Computed values

- near-interface V_O at the 4H-SiC(11$\bar{2}$0)/SiO$_2$ interface, 4.7 Å into the amorphous SiO2 from interface 2, at a site bonded to 2 Si: HISS (remark: one site in one model; a metastable level in HSE06; the same calculation in HSE06 missed its lab check) +1/0 trap level above the valence band edge of 4H-SiC 0.50 eV